Computed values

Within r2SCAN, the (001) face of chalcopyrite ZnSnN2 [I-42d] (top layer Zn (out of ZnSn), then 2 N, from the bulk band edges) is found to have an ionisation energy of 5.12 eV.

Within HSE06, the (110) surface of MgGa2V3O8 [C2/m] (ending in Ga over 3 O, from the bulk band edges) is found to have an ionisation energy of 5.33 eV.

Within HSE06, the (110) surface of YWN3 [C2/c] (ending in half a plane of N over Y, from the bulk band edges) is found to have an ionisation energy of 6.47 eV.

The (110) surface of Zn3Sb4O6F6 [I-43m] (ending in F (out of O2F2) over Zn2F2, from the bulk band edges) was studied in HSE06, where its ionisation energy equals 8.38 eV.

Within HSE06, the (11-1) face of monoclinic Mg3PdO2(BO3)2 [C2/m] (top layer O, then 2 O, from the bulk band edges) is found to have an ionisation energy of 7.59 eV.

Within HSE06, the (100) face of monoclinic C16H12CdCl2N4O2 [C2/c] (top layer Cl, then Cd, from the bulk band edges) is found to have an ionisation energy of 8.13 eV.

Within r2SCAN+U, the (10-11) face of rhombohedral La2FeAlO6 [R-3] (top layer O, then half a layer of Al and LaO, from the bulk band edges) is found to have an ionisation energy of 6.31 eV.

The (010) face of triclinic C30H28CuN8O6S2 [P-1] (top layer 2 H, then 2 C, from the bulk band edges) was studied in HSE06, where its ionisation energy equals 6.50 eV.